Calculated properties

B2GP-PLYP-D3(BJ)//ωB97X-D3(BJ) run on gas-phase dissociative ionization e⁻ + ZnEt(OEt) → Zn(OEt) + C2H5⁺ + 2 e⁻ (remark: not checked against measurements) finished: thermochemical threshold energy at 0 K = 10.98 eV